DFT results

Crystal & Space group & Case & Functional & Remark & Result \\
\hline
Si(111) surface with 2/3 ML of F and 1/3 ML of H & - & - & VASP (PBE) & counted from the hydrogen-terminated face & change in surface stress -0.217 N/m \\
HfO2: the (−111) surface of monoclinic HfO2 with 5 F and 1 H added, and 2 O removed, structure 4c34fa & - & - & our DFT code (PBEsol) & - & energy referenced to the starting point -0.34 eV \\
aluminum oxybromide & #29 & - & r²SCAN+rVV10 & - & crystallographic density Dx 3.42 g cm⁻³; energy relative to the most stable decomposition products 29 meV/atom; energy of cohesion 5.09 eV per atom \\
TlPd2Te3 & R-3m & (0001) surface & r²SCAN+rVV10 & - & surface energy per unit area 0.2 J m-2 \\